First-principles data

Task: estimate the GGA-PBEsol result for the (001) monoclinic SiGe surface [C2/m, No. 12] (6.7 Å film, hydrogen-capped).
Answer: shortest distance between non-H atoms 2.368 Å

Task: estimate the r2SCAN-L result for the (110) surface of CsCl-type CaPd [Pm-3m] (7.4 Å film) (remark: doubtful: it includes the strain energy of another functional's geometry).
Answer: surface formation energy 0.77 J/m2

Task: estimate the r²SCAN result for orthorhombic Fe2Pd3Ni7 [Cmmm, No. 65].
Answer: cell volume per atom 12.0 A^3/atom

Q: What does GGA-PBEsol give for a neutral silver vacancy (VAg) (site 2 of 5) in hexagonal PtAg15 [P-6m2, No. 187] (32-atom cell)?
A: The N(E) within ~0.4 eV of E_F is 0.310 states/eV per atom.